Simulation summary

Calculations on a sheet of InGaSe2 (space group R3m) (1 layer) with PBE+D3(BJ) yield an energy of cleavage of 0.30 J m⁻².